Calculated properties

YHfPd$_6$ in R$\bar{3}$m by r2SCAN meta-GGA -> total magnetic moment per atom 0.00 μ_B/atom
TaS in P4/nmm by r2SCAN+rVV10 -> total magnetic moment per atom 0.00 μ_B/atom
Mg23ZnSb4As4N8 in Amm2 by r2SCAN meta-GGA -> total magnetic moment per atom 0.00 μ_B/atom
Ca$_2$FeGaO$_6$ in P2$_1$/c by r2SCAN+rVV10 -> total magnetic moment per atom 0.00 μ_B/atom